Computed values

[r²SCAN] CuPt-ordered Ga0.5In0.5As: cell length a = 4.164 angstrom, lattice parameter c = 20.47 angstrom, calculated density = 5.418 g/cm³, mean NN distance = 2.503 angstrom, separation of the closest pair of atoms = 2.447 angstrom
[GGA-PBEsol] CrFeAs2 (Pmc21): theoretical band-gap energy = 0.00 eV
[PET-OMat-S+D3(BJ) (machine-learned potential)] chalcopyrite CuInS2(110) slab, 7.8 Å thick film: surface formation energy = 0.67 J/m^2
[GGA-PBE] Ni5Li4Ga(110) slab (#83), 8.8 Å thick film (remark: doubtful): DOS within ~0.2 eV of E_F = 0.758 states/eV per atom
[RPBE] In2GaP3 (I-4m2), (100) surface, 8.1 Å film: CBM depth below vacuum = 3.86 eV
[MACE-MPA-0+D3(BJ) (machine-learned potential)] CdInAlO4 (R3m): modulus of rigidity (Hill average) = 38.96 GPa, aggregate Young's modulus Y (VRH) = 107.6 GPa, elastic tensor component C11 = 204.9 GPa, elastic tensor component C12 = 110.8 GPa, elastic tensor component C13 = 113.3 GPa, elastic tensor component C33 = 289.4 GPa
[GGA-PBE] CuAu-ordered Ga0.5Al0.5N, Vac_Ga^{×} center, supercell size: 32 atoms: M_tot per cell = 3 μB, maximum local spin moment = 0.705 μB
[HSE06@PBE] rutile GeO2(100) slab (#136), 11.1 Å thick film: CBM depth below vacuum = 6.07 eV